First-principles data

compound & space group & method & work function [eV] \\
\hline
NaTa$_{2}$CN$_{2}$(01$\bar{1}$3) & P$\bar{3}$m1 & r2SCAN & 2.59 \\